DFT results

gas-phase reaction Si(CH3)3(N(CH3)2) + HOSiH2OSiH2OH → Si(CH3)3(OSiH2OSiH2OH) + HN(CH3)2, second reactant: a molecular model of a pair of neighbouring silanols; surface modeled: silica | transition-state theory with Eckart tunneling on ωB97M-V//ωB97X-D3(BJ) (remark: not checked against measurements; a proton relay through the neighboring OH wasn't searched, and can be far lower; part of the path wasn't followed, so the barrier may be higher) | log10 per-collision reaction probability (HPL, 100 °C): -11.4 | log10 per-collision reaction probability (HPL, 200 °C): -10.8 | log10 per-collision reaction probability (HPL, 300 °C): -10.3 | log10 per-collision reaction probability (HPL, 400 °C): -10.0